At the r2SCAN+rVV10 level, the reaction N-H* + WF6 → N-WF5* + HF (first ligand exchange) on AlN(10-10), with one NH2 on each top Al and one H on each top N (0.93 nm² cell) (remark: other bonds change too) shows a d(W–N) at the TS (bond formed) of 1.85 angstrom, a TS bond length of the N–H bond that is cleaved of 1.24 angstrom, a TS bond length of the W–F bond that is cleaved of 2.36 angstrom and a lower bound on the imaginary frequency of the transition state of 731 cm^-1.